Simulation summary

1. ordered Cd₀.₅Zn₀.₅S₀.₇₅Se₀.₂₅ in Amm2, iodine-on-sulfur substitution (I_S) (site 2 of 2), 1 out of 12: DFT-LDA (remark: doubtful: it includes the strain energy of another functional's geometry) substitution energy E_sub 1.5 eV
2. AsCa₂MgSb in Cmc2₁, sodium-on-calcium substitution (Na_Ca) (9-fold site), 1 out of 12: PET-OMat-S (machine-learned potential) substitution energy E_sub 1.5 eV
3. WP2 in C2/m, Cl substituting for P (6-fold site), 1 in 24: DFT (PBEsol) substitution energy E_sub 2.5 eV
4. Ag₃In₄Sn in P3m1, lead-on-indium substitution (Pb_In) (next to 3 Ag and 9 In), 1 out of 16: rev-vdW-DF2 (remark: doubtful: it includes the strain energy of another functional's geometry) substitution energy E_sub 0.2 eV
5. Mg3Cd3S4Te2 in Cm, In substituting for Mg (site 1 of 3), 1 in 9: HSE06 hybrid DFT substitution energy E_sub 2.6 eV
6. Ca2Cu3Ga2 in C2/m, Sn substituting for Ga, 1 in 8: r2SCAN+SOC (remark: doubtful: it includes the strain energy of another functional's geometry) substitution energy E_sub 0.1 eV
7. Mo₃O₈Zn₂ in P6₃mc, tin-on-molybdenum substitution (Sn_Mo), 1 out of 6: r2SCAN meta-GGA (remark: doubtful: the cells may differ in a second way, such as a distortion that only some of them made, so their differences needn't come from the stated change) substitution energy E_sub 2.1 eV
8. chalcopyrite GeMgP₂, platinum-on-germanium substitution (Pt_Ge), 1 out of 8: r2SCAN meta-GGA substitution energy E_sub 1.3 eV